Calculations on C6H10O3N2·H2O (space group #1) with r²SCAN+rVV10 yield a Bader partial charge averaged over C sites of 0.72 e, a Bader partial charge averaged over H sites of 0.27 e, a Bader partial charge averaged over O sites of -1.25 e and a Bader partial charge averaged over N sites of -1.32 e.